First-principles data

the loss of one H atom from adsorbed CH<sub>3</sub>CH(CH<sub>3</sub>)OH to the Mo(110) surface, leaving CH<sub>3</sub>C(CH<sub>3</sub>)OH* and H*, at a N(CH<sub>3</sub>)<sub>2</sub> precoverage of 4.5 per nm² (A = 1.12 nm²) was studied in RPBE//rev-vdW-DF2 (remark: the layer rearranges into a higher form than its reference, and a lower one may exist; it binds differently on the clean surface), where its energy of the transition state less that on the clean surface, both relative to the gas equals 2.34 eV.
Within RPBE//r²SCAN+rVV10, the reaction H2S(g) → S(surface) + H2(g) on S-covered W(110) at a coverage of 7.1 S atoms/nm², starting from the clean surface (cell area 0.85 nm²) (remark: r2SCAN+rVV10 missed its lab check) is found to have a mean reaction energy (from zero up to this coverage) of -2.40 eV.
Within LAK on r²SCAN geometries, an In atom (bonded to 6 O; 2.58 Å from the defect) at interstitial H (charge +1; as a hydroxyl; nearest metals Zn at 2.5 Å, In at 2.6 Å, Zn at 2.6 Å, Zn at 2.6 Å and In at 3.0 Å) in amorphous In-Zn oxide (In:Zn = 1:2) (remark: such values missed their lab check, which had only other elements; a learned potential made the glass; includes a lasting rearrangement of the glass) is found to have a quadrupole coupling C_Q of ¹¹⁵In of -256 MHz.
Within RPBE, migration of Sc atoms through the bulk ruthenium lattice (remark: the same calculation in r2SCAN missed its lab check) is found to have a migration barrier of the pair of substitutional Sc and a vacancy on Ru sites of 2.15 eV.